DFT results

1. VPdNi4 (space group F-43m), neutral N interstitial, 24-atom cell, from the pure elements: BEEF-vdW (remark: doubtful: it includes the strain energy of another functional's geometry) defect formation energy 1.67 eV
2. In7GaP5As3 (space group P3m1), neutral P vacancy (site 2 of 5), 48-atom cell, from the pure elements: MACE-MPA-0 (machine-learned potential) defect formation energy 2.11 eV
3. Zn<sub>3</sub>Hg<sub>2</sub>CdS<sub>6</sub> (space group P3m1), neutral interstitial Cd, 48 atoms per supercell, pure elements as reference: HSE (remark: doubtful: it includes the strain energy of another functional's geometry) defect formation energy 1.40 eV
4. Ba<sub>6</sub>S<sub>5</sub>Te (space group C2/m), neutral Ba vacancy (site 2 of 2), 36 atoms per supercell, pure elements as reference: r²SCAN defect formation energy 7.31 eV
5. MgHg4Te5 (space group Cm), neutral Mg interstitial, 30-atom cell, from the pure elements: GGA-PBEsol (remark: doubtful) defect formation energy 0.33 eV
6. Zn<sub>4</sub>CaSi<sub>3</sub> (space group P4/mmm), neutral Ca vacancy, 32 atoms per supercell, pure elements as reference: BEEF-vdW (remark: doubtful: it includes the strain energy of another functional's geometry) defect formation energy 2.08 eV
7. Al<sub>7</sub>Ta (space group Fm-3m), neutral Al vacancy (next to 12 Al), aluminum-rich, 64 atoms/cell: optB88-vdW (remark: doubtful: it includes the strain energy of another functional's geometry) defect formation energy -0.51 eV
8. Al<sub>2</sub>IrO<sub>6</sub> (space group P4<sub>2</sub>/mnm), neutral antisite Al on the Ir sublattice, 36 atoms per supercell, pure elements as reference: BLYP (remark: doubtful: it includes the strain energy of another functional's geometry) defect formation energy -3.58 eV
9. HSbS<sub>2</sub> (space group P-1), neutral interstitial Sb, 32 atoms per supercell, pure elements as reference: vdW-DF-cx (remark: doubtful: it includes the strain energy of another functional's geometry) defect formation energy 1.49 eV
10. SnInAg<sub>5</sub> (space group P4/mmm), neutral Sn vacancy, 28 atoms per supercell, pure elements as reference: r²SCAN+SOC (remark: doubtful: it includes the strain energy of another functional's geometry) defect formation energy 0.94 eV
11. In<sub>3</sub>Co<sub>2</sub>Zr<sub>3</sub> (space group P31m), neutral antisite Zr on the Co sublattice, 24 atoms per supercell, pure elements as reference: HSE (remark: doubtful: it includes the strain energy of another functional's geometry) defect formation energy 2.22 eV
12. MoTa<sub>5</sub>Hf<sub>2</sub>C<sub>6</sub> (space group P1), neutral Ta vacancy (site 4 of 5), 28 atoms per supercell, pure elements as reference: MACE-MPA-0 (machine-learned potential) defect formation energy 4.75 eV
13. CuAg<sub>2</sub>FrSe<sub>2</sub> (space group C2/m), neutral Ag vacancy, 24 atoms per supercell, pure elements as reference: HSE (remark: doubtful: it includes the strain energy of another functional's geometry) defect formation energy 1.61 eV
14. Fe2ZnGa (space group P4/mmm), neutral Fe vacancy, 32-atom cell, from the pure elements: r²SCAN defect formation energy 0.93 eV
15. SnNbY (space group P4/nmm), neutral interstitial Y, 24 atoms per supercell, pure elements as reference: r²SCAN defect formation energy 3.59 eV
16. CuPdTl<sub>2</sub>F<sub>6</sub> (space group I4/mmm), neutral interstitial F, 30 atoms per supercell, pure elements as reference: mBEEF (remark: doubtful: it includes the strain energy of another functional's geometry) defect formation energy -0.22 eV